Computed values

crystal	space group	theory	remark	elastic constant C11 [GPa]	elastic constant C12 [GPa]	elastic constant C13 [GPa]	elastic constant C33 [GPa]	elastic constant C44 [GPa]	elastic constant C66 [GPa]	experimental value
BaV6O11	P6_3/mmc	r2SCAN+U	in the listed cell's axes, as a mean over any domains of the calculated Cmcm structure	313	178	111	285	92.2	67.5	-
Cs	Im-3m	AM05	from a calculation that gave no moduli	2.1	1.7	1.7	2.1	1.4	1.4	C11 = 2.45 GPa (0 K), C12 = 2.06 GPa (cubic, single crystal, 78 K), C44 = 1.48 GPa (bcc, single crystal, 78 K)